Simulation summary

ordered In0.5Ga2.5S4 (P2/m, no. 10) was studied in DFT (LDA) (remark: doubtful: it includes the strain energy of another functional's geometry), where its mixing enthalpy with respect to R-3m In3S4 and R-3m Ga3S4 equals 12.74 meV atom⁻¹.